DFT results

At the r2SCAN+rVV10 level, a short-circuited RhAl(001)/Zn0.67Mg0.33O(0001)/RhAl(001) capacitor with a wurtzite film and Al-terminated electrodes (8 cation monolayers, ordered supercell with zigzag chains of the less abundant cation, CsCl-type RhAl strained to match the film in-plane, single-domain) (remark: not checked against measurements) shows a lower principal strain of the electrode to fit the film (positive if tensile) of -5.8 % and a higher principal strain of the electrode to fit the film (positive if tensile) of -2.0 %.